Calculations on a Ga atom (bonded to 5 O; 2.50 Å from the defect) at an O vacancy with one H 3.0 Å away (charge -1; as H on metal; the missing O was bonded to 3 Ga; the metals nearest to the vacant site are Ga at 1.0 Å, Ga at 1.8 Å, Ga at 2.5 Å, Ga at 3.0 Å and Ga at 3.2 Å) in Ga$_{2}$O$_{3}$ (amorphous) with LAK on r2SCAN geometries (remark: such values missed their lab check; a learned potential made the glass; metals trap two of the electrons; includes a lasting rearrangement of the glass) yield a C_Q(⁷¹Ga) of -12.9 MHz. Calculations on a Ga atom (bonded to 4 O; to 5 O without the defect; 2.36 Å from the defect) at an O vacancy holding two H (charge 0; as two H on metals; the missing O was bonded to 1 In and 2 Ga; nearest metals Ga at 2.0 Å, In at 2.0 Å, Ga at 2.4 Å, Ga at 3.0 Å and Ga at 3.2 Å) in amorphous In-Ga-O with In:Ga = 1:5 with HSE06 on r2SCAN geometries (remark: such values missed their lab check; a learned potential made the glass) yield a C_Q(⁷¹Ga) of 42.8 MHz.